First-principles data

bare TiN(100), Mo(CO)6 adsorbed on a full inhibitor layer of hexanethiol (bound by HexSH → C6H13S* + ½ H2; 5.6 per nm²), less one molecule per cell,, 1.78 nm² cell by optB88-vdW//r²SCAN+rVV10 (remark: not checked against measurements) → energy of molecular adsorption, with negative values meaning bound -0.71 eV
amorphous HfO2 with 6.7 OH per nm², dimethylbis(methylcyclopentadienyl)hafnium adsorbed on a full inhibitor layer of acetylacetone (enol) (bound by Hacac + OH* → C5H7O2* + H2O; 3.3 per nm²), 1.19 nm² cell by HSE06-D3(BJ)//r²SCAN+rVV10 (remark: not checked against measurements; one patch of a glass that a learned potential made) → energy of molecular adsorption, with negative values meaning bound -0.78 eV
clean W(110) surface, tricarbonyl(trimethylenemethane)ruthenium adsorbed on a full inhibitor layer of butanethiol (bound by BuSH → C4H9S* + ½ H2; 6.1 per nm²), less one molecule per cell,, in-plane cell area 1.48 nm² by rev-vdW-DF2//r²SCAN+rVV10 (remark: not checked against measurements; the reference layer relaxed to a lower form) → energy of molecular adsorption, with negative values meaning bound -0.47 eV
α-cristobalite SiO2(101) slab terminated by single silanols at a coverage of 4.9 nm⁻², MoCl5 adsorbed on a full inhibitor layer of (dimethylamino)trimethylsilane (bound by SiMe3(NMe2) + H* → SiC3H9* + C2H7N; 2.5 per nm²), less one molecule per cell,, in-plane cell area 1.63 nm² by optB88-vdW//r²SCAN+rVV10 (remark: not checked against measurements) → energy of molecular adsorption, with negative values meaning bound -0.98 eV
clean Ru(0001) surface, H2O adsorbed on a full inhibitor layer of methanethiol (bound by MeSH → CH3S* + ½ H2; 6.3 per nm²), in-plane cell area 1.57 nm² by r²SCAN+rVV10 (remark: this method missed its lab check on layers' densities and losses) → energy of molecular adsorption, with negative values meaning bound -0.63 eV
amorphous Al2O3 with 7.2 OH/nm², MoO2Cl2 adsorbed on a full inhibitor layer of trimethoxy(phenyl)silane (bound by SiPh(OMe)3 + H* → SiC8H11O2* + CH4O; 1.8 per nm²), less one molecule per cell,, in-plane cell area 1.11 nm² by rev-vdW-DF2//r²SCAN+rVV10 (remark: not checked against measurements; includes a rearrangement of the surface; one patch of a glass that a learned potential made; the slab has a lower form) → energy of molecular adsorption, with negative values meaning bound -1.10 eV
clean Cu(111) surface, tricarbonyl(trimethylenemethane)ruthenium adsorbed on a full inhibitor layer of p-toluidine (bound by toluidine → C7H8N* + ½ H2; 4.0 per nm²), less one molecule per cell,, in-plane cell area 1.48 nm² by rev-vdW-DF2//r²SCAN+rVV10 (remark: not checked against measurements) → energy of molecular adsorption, with negative values meaning bound -0.54 eV
a-Si3N4 with an areal density of 4.3 per nm² for NH2 and 4.3 per nm² for NH, H2O adsorbed on a full inhibitor layer of butanoic acid (bound by nPrCOOH + NH2* → C4H7O2* + NH3; 4.3 per nm²), in-plane cell area 1.16 nm² by rev-vdW-DF2//r²SCAN+rVV10 (remark: r2SCAN+rVV10 missed its lab check on layers' densities and losses; one patch of a glass that a learned potential made; the slab has a lower form) → energy of molecular adsorption, with negative values meaning bound -0.61 eV
(2×1)-O/Mo(110) with 1/2 ML of O at 3-fold sites, MoO2Cl2 adsorbed on a full inhibitor layer of aniline (bound by aniline → C6H6N* + ½ H2; 3.9 per nm²), in-plane cell area 1.82 nm² by r²SCAN+rVV10 (remark: not checked against measurements) → energy of molecular adsorption, with negative values meaning bound -0.56 eV